compound, symmetry, system, theory, result
beta-molybdenum digermanide, -, uniaxial strain ∥ [001]: -1.6%, hybrid DFT (HSE06), lowest zone-center optical phonon frequency (negative if imaginary) 189.1 cm⁻¹
orthorhombic BaCaSi, "Pnma, orthorhombic", -, DFT (PBEsol), E_f -0.5 eV/atom
hexagonal Sr3BAsO3, "P63/mmc, hexagonal", -, PET-OMAD-S+D3(BJ) (machine-learned potential), "lowest zone-center optical phonon frequency (negative if imaginary) 62.77 cm⁻¹; κl,avg (300 K) 2.970 W/mK; κph(300 K) perpendicular to the c axis 3.113 W/mK; lattice thermal conductivity κL along c at 300 K 2.685 W/mK; orientation-averaged phonon thermal conductivity at 300 K for isotopically pure material 2.996 W/mK"
tetragonal Co5Ni, "P4/mmm, tetragonal", -, DFT (PBEsol), E_f 0.0 eV/atom